Calculated properties

gaseous Ti(allyl)Cl3⁻, doublet, anion of: (allyl)trichlorotitanium by ωB97X-D3(BJ) -> smallest Cl-Ti-allyl angle 103 degrees, largest Cl-Ti-allyl angle 117 degrees
gaseous Ti(allyl)Cl3, name: (allyl)trichlorotitanium by ωB97X-D3(BJ) -> smallest Cl-Ti-allyl angle 103 degrees, largest Cl-Ti-allyl angle 122 degrees